Computed values

| formula | system | theory | remark | ¹⁷O quadrupolar coupling constant C_Q [MHz] |
|---|---|---|---|---|
| amorphous Ga-Zn-O with Ga:Zn = 2:1 | O atom (bonded to 2 Ga and 1 Zn; 3.66 Å from the defect) at an O vacancy (charge 0; the missing O was bonded to 2 Ga and 1 Zn; nearest metals Zn at 1.3 Å, Ga at 1.6 Å, Ga at 2.8 Å, Ga at 3.2 Å and Ga at 3.5 Å) | LAK on r2SCAN geometries | such values missed their lab check; a learned potential made the glass; includes a lasting rearrangement of the glass | 5.11 |